H interstitial near the Al₂O₃/Al₀.₂₅Ga₀.₇₅N(0001) interface, Ga-face (0001) Al₀.₂₅Ga₀.₇₅N/amorphous Al₂O₃ interface 1, 1.2 Å on the a-Al₂O₃ side, bonded to 1 O in charge state +1, to 1 Al in charge state -1
functional: HSE06
remark: one site in one model; one charge is only metastable; the H stays a proton, with its electrons on the stack's own atoms; this method missed its lab check
transition level above valence band of Al0.25Ga0.75N (+1/0): 3.89 eV
transition level below conduction band of Al0.25Ga0.75N (+1/0): -0.18 eV
transition level above valence band of amorphous Al2O3 (+1/0): 4.21 eV
transition level below conduction band of amorphous Al2O3 (+1/0): 1.23 eV

an N vacancy near the interface of Si3N4 on the polar faces of Al0.25Ga0.75N, 2.3 Å into the amorphous Si3N4 from interface 2, the N face, (000-1), of Al0.25Ga0.75N against Si3N4, at a site bonded to 3 Si
functional: r2SCAN
remark: one site in one model; a metastable level in HSE06; the glass itself may hold the carrier; a nearby site is lower; a lower state of another sort isn't counted; the defect moves or rebonds away from this site; the same calculation in HSE06 missed its lab check
transition level above valence band of Al0.25Ga0.75N (+1/0): 2.44 eV

Ga dangling bond (backed by three N) with added H near the interface of SiO2 on the polar faces of Al0.25Ga0.75N, within Al₀.₂₅Ga₀.₇₅N at 0.5 Å from interface 1, formed by SiO₂ and the metal-polar (0001) surface of Al₀.₂₅Ga₀.₇₅N
functional: r2SCAN
remark: one site in one model; a metastable level in HSE06; a lower structure may be missing; the passivant doesn't stay bonded at the defect; the defect moves or rebonds away from this site; a nearby site is lower; a lower state of another sort isn't counted; the same calculation in HSE06 missed its lab check
transition level above valence band of Al0.25Ga0.75N (+2/+1): 2.42 eV